r2SCAN+U gives CaMg6VO8 [P4/mmm] (at 300 K) an a-axis lattice thermal conductivity of a single 100 nm grain of 11 W/mK, an intragranular κ_lat along the b axis (grain size 100 nm) of 11 W/mK and an intragrain lattice thermal conductivity along c for a grain size of 100 nm of 8.6 W/mK.

r2SCAN+U predicts that CaMg14NiO16 [Pmmm] (evaluated at temperature T = 300 K) has an a-axis lattice thermal conductivity of a single 100 nm grain of 11 W/mK, an intragranular κ_lat along the b axis (grain size 100 nm) of 9.8 W/mK and an intragrain lattice thermal conductivity along c for a grain size of 100 nm of 10 W/mK.